Calculated properties

PET-MAD-S 1.6 (machine-learned potential) gives Zn₂Sn₂Ge₂P₂BiAs (P1) (1 + 1 superlattice) a formation enthalpy of 0.02 eV atom⁻¹.